Simulation summary

Compound & Space group & System & Functional & Remark & Result \\
\hline
Y2MgRuCl & P4/nmm & no spin & r²SCAN+rVV10 & - & formation energy -0.9 eV/atom \\
tetragonal NaCu$_{2}$NbS$_{4}$ & P$\bar{4}$2m & - & r²SCAN+rVV10 & without LO-TO splitting & highest zone-center phonon 450 cm-1 \\
hexagonal Y$_{2}$In & P6$_{3}$/mmc & - & DFT-LDA & - & reflectance at 58.4 nm by TDDFT 0.20 %; reflectance at 30.4 nm by TDDFT 1.24 %; depth of absorption at 58.4 nm by TDDFT 82.0 nm; depth of absorption at 30.4 nm by TDDFT 14.3 nm \\
cubic Zr$_{4}$C$_{3}$O & Pm$\bar{3}$m & - & r2SCAN meta-GGA & - & volume 13 Å³/atom \\